With PBEsol on HSE06 geometries, we obtain for the Cl-H pair (Cl_O–H_i) in corundum (aluminium oxide) (charge +1, spin 1/2, about C1 symmetry, nucleus: O with 4 Al at 1.78 to 1.97 Å, 2.09 Å from the atom with the most spin) (remark: this charge is never the stable one) an isotropic ¹⁷O hyperfine coupling a of -29.0 MHz, an axial ¹⁷O hyperfine coupling b (A∥ = a + 2b) of -9.46 MHz, a quadrupole coupling eQVzz/h of ¹⁷O of 1.85 MHz and a net spin on the atom (in its Voronoi cell) of 0.053 electrons.

With r2SCAN on HSE06 geometries, we obtain for C on O's site next to Ge on Si's site in alpha-quartz SiO2 (P3221) (charge 0, spin 1, about C1 symmetry, nucleus: O with 2 Si at 1.61 to 1.62 Å, 2.78 Å from the atom with the most spin) (remark: in a test radical the isotropic part was over 25% off the all-electron value) an isotropic ¹⁷O hyperfine coupling a of -2.39 MHz and an axial ¹⁷O hyperfine coupling b (A∥ = a + 2b) of -2.61 MHz.

Calculations on Sn on the Hf site (Sn_Hf) in monoclinic hafnium dioxide (P2_1/c) (charge -1, spin 1/2, about C1 symmetry, nucleus: O with 3 Hf at 2.11 to 2.18 Å, 2.51 Å from the atom with the most spin) with PBEsol on HSE06 geometries (remark: this charge is never the stable one) yield an isotropic ¹⁷O hyperfine coupling a of -28.4 MHz, an axial ¹⁷O hyperfine coupling b (A∥ = a + 2b) of -6.02 MHz, a quadrupole coupling eQVzz/h of ¹⁷O of 0.85 MHz and a net spin on the atom (in its Voronoi cell) of 0.050 electrons.

With DD-PBE0 on HSE06 geometries, we obtain for interstitial N in monoclinic ZrO2 (P21/c) (charge -2, spin 1/2, about C1 symmetry, nucleus: O with 3 Zr at 2.05 to 2.19 Å and 1 N at 2.20 Å, 2.2 Å from the atom with the most spin) (remark: this charge is never the stable one) an isotropic ¹⁷O hyperfine coupling a of -42.4 MHz, an axial ¹⁷O hyperfine coupling b (A∥ = a + 2b) of -29.6 MHz, a quadrupole coupling eQVzz/h of ¹⁷O of 0.92 MHz and a net spin on the atom (in its Voronoi cell) of 0.172 electrons.

With DD-PBE0 on HSE06 geometries, we obtain for a missing Zn atom (V_Zn) in indium gallium zinc oxide (InGaZnO4) (P2/m) (Ga and Zn ordered in rows, charge +1, spin 1/2, about C1 symmetry, nucleus: O with 1 O at 1.32 Å, 1 Ga at 2.03 Å and 1 Zn at 2.18 Å, 1.32 Å from the atom with the most spin) (remark: the state is in doubt) an isotropic ¹⁷O hyperfine coupling a of -39.3 MHz, an axial ¹⁷O hyperfine coupling b (A∥ = a + 2b) of -63.0 MHz, a quadrupole coupling eQVzz/h of ¹⁷O of -13.6 MHz and a net spin on the atom (in its Voronoi cell) of 0.349 electrons.

With PBEsol on HSE06 geometries, we obtain for Cu on the Ti site (Cu_Ti) in rutile titanium(IV) oxide (P4_2/mnm) (charge -2, spin 1/2, about C2h symmetry, nucleus: O with 2 Ti at 1.85 to 1.94 Å and 1 Cu at 1.97 Å, 1.97 Å from the atom with the most spin, mean of 2 alike) an isotropic ¹⁷O hyperfine coupling a of -34.5 MHz, an axial ¹⁷O hyperfine coupling b (A∥ = a + 2b) of -15.9 MHz, a quadrupole coupling eQVzz/h of ¹⁷O of 2.25 MHz and a net spin on the atom (in its Voronoi cell) of 0.101 electrons.

With PBEsol on HSE06 geometries, we obtain for Ga on the Hf site (Ga_Hf) in ordered Hf0.5Zr0.5O2 (Pc) (polar orthorhombic phase, Hf and Zr in alternate (001) planes, charge +1, spin 1, about C1 symmetry, nucleus: O with 1 Ga at 2.01 Å, 1 Zr at 2.35 Å and 1 Hf at 2.47 Å, with the most spin) (remark: a lower, rearranged state exists) an isotropic ¹⁷O hyperfine coupling a of -13.5 MHz, an axial ¹⁷O hyperfine coupling b (A∥ = a + 2b) of -44.0 MHz, a quadrupole coupling eQVzz/h of ¹⁷O of -7.71 MHz and a net spin on the atom (in its Voronoi cell) of 0.648 electrons.

Calculations on Se on the O site (Se_O) in zinc monoxide (ZnO) (charge +1, spin 1/2, about C1 symmetry, nucleus: O with 4 Zn at 1.92 to 2.00 Å, 3.25 Å from the atom with the most spin) with r2SCAN on HSE06 geometries (remark: in a test radical the isotropic part was over 25% off the all-electron value) yield an isotropic ¹⁷O hyperfine coupling a of -6.30 MHz and an axial ¹⁷O hyperfine coupling b (A∥ = a + 2b) of -6.31 MHz.